Relaxed structures from a DFT study of these cases:
- a layer of atomic N on the Cu(111) surface; 9.9 N atoms/nm²
- subsurface interstitial N under the Cu(111) surface

They can include metastable forms, forms that only their symmetry keeps from distorting, and reference structures, such as a clean host or a free molecule. Many lattices were held, and may come from another functional. Learned potentials proposed many of the starting structures, and made any amorphous part.

A slab (54 Cu and 5 N atoms), relaxed in rev-vdW-DF2 with the first 18 atoms held:
59
Lattice="7.6515 0 0 -3.8258 6.6264 0 0 0 23.9" pbc="T T F"
Cu 0 0 5.5
Cu 2.55 0 5.5
Cu 5.101 0 5.5
Cu -1.275 2.209 5.5
Cu 1.275 2.209 5.5
Cu 3.826 2.209 5.5
Cu -2.55 4.418 5.5
Cu 0 4.418 5.5
Cu 2.55 4.418 5.5
Cu 0 1.472 7.583
Cu 2.551 1.472 7.583
Cu 5.101 1.472 7.583
Cu -1.275 3.681 7.583
Cu 1.275 3.681 7.583
Cu 3.826 3.681 7.583
Cu -2.551 5.89 7.583
Cu 0 5.89 7.583
Cu 2.55 5.89 7.583
Cu 6.376 0.736 9.632
Cu 1.283 0.74 9.669
Cu 3.818 0.739 9.669
Cu 2.547 2.946 9.677
Cu 5.095 2.949 9.669
Cu 0.003 2.951 9.666
Cu 1.271 5.147 9.666
Cu 3.826 5.145 9.669
Cu -1.275 5.154 9.662
Cu -1.277 2.262 11.706
Cu -3.763 6.589 11.712
Cu 1.227 6.599 11.706
Cu 1.29 2.221 11.791
Cu 3.791 2.228 11.778
Cu -2.548 4.416 11.771
Cu -0.004 4.418 11.767
Cu 2.546 4.397 11.791
Cu -1.274 6.623 11.771
N 6.402 0.718 12.936
Cu 2.537 1.48 13.942
Cu 4.989 1.534 13.915
Cu -1.285 3.69 13.86
Cu 1.278 3.677 13.919
Cu 3.811 3.685 13.942
Cu -2.566 5.896 13.892
Cu -0.015 5.89 13.86
Cu 0.09 1.526 14.022
Cu 2.547 5.782 14.023
Cu -1.302 5.165 15.84
Cu 3.835 0.657 15.951
Cu -0.058 3.031 16.009
Cu 5.172 2.971 15.951
Cu 1.169 5.156 16.011
Cu 1.313 0.727 16.129
Cu 3.85 5.12 16.129
N 1.161 2.303 17.127
N 2.409 4.464 17.128
Cu 6.143 0.865 17.226
Cu 2.947 2.712 17.238
N 4.567 1.777 17.279
N -3.779 6.595 17.256

A slab (54 Cu and 5 N atoms), relaxed in rev-vdW-DF2 with the first 18 atoms held:
59
Lattice="7.6515 0 0 -3.8258 6.6264 0 0 0 23.9" pbc="T T F"
Cu 0 0 5.5
Cu 2.55 0 5.5
Cu 5.101 0 5.5
Cu -1.275 2.209 5.5
Cu 1.275 2.209 5.5
Cu 3.826 2.209 5.5
Cu -2.55 4.418 5.5
Cu 0 4.418 5.5
Cu 2.55 4.418 5.5
Cu 0 1.472 7.583
Cu 2.551 1.472 7.583
Cu 5.101 1.472 7.583
Cu -1.275 3.681 7.583
Cu 1.275 3.681 7.583
Cu 3.826 3.681 7.583
Cu -2.551 5.89 7.583
Cu 0 5.89 7.583
Cu 2.55 5.89 7.583
Cu -1.271 5.152 9.628
Cu 1.27 0.747 9.668
Cu 3.839 0.745 9.664
Cu 6.382 0.733 9.666
Cu 0.008 2.932 9.666
Cu 2.555 2.943 9.685
Cu 5.1 2.929 9.664
Cu 1.291 5.153 9.666
Cu 3.813 5.153 9.668
Cu 2.557 0.095 11.688
Cu 0.08 4.371 11.699
Cu 5.022 4.365 11.688
Cu 5.135 0.008 11.771
Cu 7.634 0.01 11.794
Cu 1.286 2.211 11.803
Cu 3.82 2.212 11.803
Cu 6.386 2.175 11.771
Cu 2.554 4.407 11.804
N -1.292 5.164 12.794
Cu 0.006 1.466 13.932
Cu 5.127 1.457 13.882
Cu -1.274 3.594 13.931
Cu 1.315 3.659 13.93
Cu 0.076 5.933 13.931
Cu 2.559 5.888 13.932
Cu 2.555 1.49 13.965
Cu 3.813 3.669 13.965
Cu -2.626 5.934 13.991
Cu -1.263 5.147 15.908
Cu 3.887 0.669 15.974
Cu 5.19 2.925 15.974
Cu -0.029 2.986 15.994
Cu 1.225 5.159 15.994
Cu 1.322 0.727 16.122
Cu 3.857 5.118 16.122
N 1.18 2.293 17.141
N 2.43 4.458 17.142
N -3.779 6.599 17.244
Cu 6.148 0.868 17.27
N 4.57 1.779 17.346
Cu 2.961 2.708 17.288

A slab (54 Cu and 5 N atoms), relaxed in rev-vdW-DF2 with the first 18 atoms held:
59
Lattice="7.6515 0 0 -3.8258 6.6264 0 0 0 23.9" pbc="T T F"
Cu 0 0 5.5
Cu 2.55 0 5.5
Cu 5.101 0 5.5
Cu -1.275 2.209 5.5
Cu 1.275 2.209 5.5
Cu 3.826 2.209 5.5
Cu -2.55 4.418 5.5
Cu 0 4.418 5.5
Cu 2.55 4.418 5.5
Cu 0 1.472 7.583
Cu 2.551 1.472 7.583
Cu 5.101 1.472 7.583
Cu -1.275 3.681 7.583
Cu 1.275 3.681 7.583
Cu 3.826 3.681 7.583
Cu -2.551 5.89 7.583
Cu 0 5.89 7.583
Cu 2.55 5.89 7.583
Cu 1.275 0.74 9.677
Cu 3.821 0.743 9.675
Cu 6.374 0.742 9.659
Cu -0.001 2.943 9.663
Cu 2.545 2.941 9.663
Cu 5.097 2.945 9.672
Cu -1.274 5.155 9.654
Cu 1.271 5.156 9.657
Cu 3.825 5.157 9.653
Cu -0.008 0.078 11.747
Cu -2.487 4.401 11.731
Cu -0.001 4.417 11.743
Cu 2.491 4.392 11.722
Cu 2.564 0.01 11.77
Cu 5.087 0.013 11.751
Cu -1.271 2.214 11.754
Cu 1.28 2.214 11.779
Cu 3.81 2.204 11.783
N 3.815 5.146 12.934
Cu 5.111 1.469 13.825
Cu 0.024 5.88 13.84
Cu 0.019 1.493 13.91
Cu 2.557 1.466 13.93
Cu -1.247 3.639 13.86
Cu 1.273 3.665 13.878
Cu -2.49 5.95 14.032
Cu 2.474 5.96 14.046
Cu 3.833 3.576 14.064
Cu 3.923 0.616 15.874
Cu -1.188 5.08 15.882
Cu 5.276 2.85 15.953
Cu 0.045 2.953 15.956
Cu 1.28 5.115 16.012
Cu 1.409 0.666 16.158
Cu 3.991 5.001 16.277
N 1.213 2.247 17.14
Cu 6.193 0.79 17.203
Cu 3.006 2.634 17.24
N 2.47 4.388 17.163
N 4.609 1.679 17.289
N -3.718 6.558 17.254

A slab (54 Cu and 5 N atoms), relaxed in rev-vdW-DF2 with the first 18 atoms held:
59
Lattice="7.6515 0 0 -3.8258 6.6264 0 0 0 23.9" pbc="T T F"
Cu 0 0 5.5
Cu 2.55 0 5.5
Cu 5.101 0 5.5
Cu -1.275 2.209 5.5
Cu 1.275 2.209 5.5
Cu 3.826 2.209 5.5
Cu -2.55 4.418 5.5
Cu 0 4.418 5.5
Cu 2.55 4.418 5.5
Cu 0 1.472 7.583
Cu 2.551 1.472 7.583
Cu 5.101 1.472 7.583
Cu -1.275 3.681 7.583
Cu 1.275 3.681 7.583
Cu 3.826 3.681 7.583
Cu -2.551 5.89 7.583
Cu 0 5.89 7.583
Cu 2.55 5.89 7.583
Cu 3.824 0.739 9.649
Cu 1.28 0.731 9.651
Cu 6.37 0.737 9.651
Cu 0 2.946 9.664
Cu 2.545 2.95 9.667
Cu 5.1 2.948 9.669
Cu -1.269 5.144 9.681
Cu 1.265 5.144 9.68
Cu 3.821 5.143 9.664
Cu 2.555 0.001 11.733
Cu 5.093 0.007 11.721
Cu 1.316 2.169 11.732
Cu 3.808 2.23 11.742
Cu 6.335 2.184 11.739
Cu 3.821 6.611 11.72
Cu 0.01 4.422 11.8
Cu 2.54 4.419 11.791
Cu 5.078 4.436 11.769
N 0.035 2.692 13.097
Cu 5.041 1.563 13.811
Cu -2.56 6 13.81
Cu 0.017 6.003 13.806
Cu 2.533 5.968 13.782
Cu 2.513 1.553 13.879
Cu -1.337 3.805 13.908
Cu 3.793 3.787 13.898
Cu 1.28 3.743 14.195
Cu -0.222 1.508 14.613
Cu 3.835 0.82 15.834
Cu -1.167 5.334 15.841
Cu 3.88 5.425 15.93
Cu 5.178 3.334 15.967
Cu 1.387 5.395 15.965
Cu 2.72 3.144 16.205
N -0.284 0.604 16.343
Cu 1.535 0.927 16.252
Cu 0.153 3.254 16.478
Cu 5.815 1.257 17.026
N 4.163 2.199 17.089
N 0.162 3.349 18.457
N 0.237 3.538 19.558
